We ran PBEsol on rescaled r2SCAN geometries on the complex of an interstitial N atom and a substitutional S_Cu defect in cubic copper [Fm-3m] (supercell of 108 sites, d_pair = 2.74 Å, no host neighbors in common, CN(N–Cu) = 5) (remark: not checked against measurements) and found that its E_bind (> 0 attractive, < 0 repulsive) is -0.281 eV.

When CsCl-type IrAl(110) carrying a lone C adsorbate in every surface cell (simulation cell covering 101 Å² of surface) is calculated with r2SCAN, the mean Ir-C bond length between added atoms and substrate is 1.88 angstrom.